Simulation summary

| compound | symmetry | theory | result |
|---|---|---|---|
| Ta4CuP | P4/mcc | DFT-r2SCAN | L* 80; CIE 1976 a* coordinate -4; b* 2; CIE 1976 a,b chroma 4 |
| NpTlK₂Cl₆ | P2₁/c, #14 | r2SCAN+U | volume per atom 32.8 Å³/atom |
| VCaSb₃ | Pbcm, #57 | r2SCAN+rVV10 | Ca 3d partial density of states at the Fermi level per eV per Ca atom 0.20; V 3d partial density of states at the Fermi level per eV per V atom 0.20; Sb 5s partial density of states at the Fermi level per eV per Sb atom 0.017; Sb 5p partial density of states at the Fermi level per eV per Sb atom 0.19 |
| Fe₃LaSi₂ | P6₃/mmc, #194 | DFT-r2SCAN | ħω_p 3.98 eV; Fermi-surface rms average of v_F 4.47 ×10⁵ m/s; product of resistivity and mean free path 15.5 ×10⁻¹⁶ Ω m²; smallest intraband plasma frequency 3.26 eV; maximum plasma energy ħω_p 4.29 eV; ρ × λ (best axis) 13.1 ×10⁻¹⁶ Ω m² |
| LaIrIn4 | Cmcm | DFT-r2SCAN | La 5d partial density of states at the Fermi level per eV per La atom 0.41; La 4f partial density of states at the Fermi level per eV per La atom 0.094; Ir 5d partial density of states at the Fermi level per eV per Ir atom 0.35; In 5s partial density of states at the Fermi level per eV per In atom 0.043; In 5p partial density of states at the Fermi level per eV per In atom 0.22 |
| Pd₅Lu₃ | Cmcm, #63 | DFT-r2SCAN | unscreened free-electron (Drude) plasma energy 3.86 eV; minimum principal-axis bare plasma energy ħω_p,min 3.09 eV; lowest volume plasmon energy E_p 11.58 eV; negative of the ratio of the real to the imaginary part of the permittivity at 633 nm 0.11; solar absorptivity of the opaque material 43 %; light transmittance τ_v of a 10 nm layer 30 % |
| CoLuC₂ | Amm2, #38 | DFT-r2SCAN | mean Bader basin volume V_Bader of Lu 12.5 Å³; mean Bader basin volume V_Bader of Co 11.9 Å³; mean Bader basin volume V_Bader of C 10.3 Å³ |
| CuLa₄ | I4/m, #87 | DFT-r2SCAN | nearest-neighbour La–Cu distance 3.13 angstrom |